Simulation summary

compound	case	functional	remark	H − H(separated reactants) at 298 K [kJ/mol]
an intermediate of the gas-phase ligand exchange TaF5 + AlCl3 → TaClF4 + AlCl2F	singlet, with both the old and the new bonds	PW6B95-D3(BJ)//ωB97X-D3(BJ)	not checked against measurements	-125.6
the product complex of the gas-phase reaction CH3CH2SH + Si(OH)3(Si(OH)3) → SiH(OH)3 + Si(OH)3(SCH2CH3)	singlet; second reactant: a molecular model of an oxygen vacancy, which is an Si-Si bond; surface modeled: silica	PBE0-D3(BJ)//ωB97X-D3(BJ)	not checked against measurements	-121.6
an intermediate of the gas-phase ligand exchange Cu(iPr-amd) + AlH3 → CuH + AlH2(iPr-amd)	singlet, with both the old and the new bonds; iPr-amd: N,N'-diisopropylacetamidinate	ωB97M-V//ωB97X-D3(BJ)	not checked against measurements	-271.5
the reactant complex of the gas-phase ligand exchange SiF4 + AlCl3 → SiClF3 + AlCl2F	singlet	ωB97M-V//ωB97X-D3(BJ)	not checked against measurements	-30.4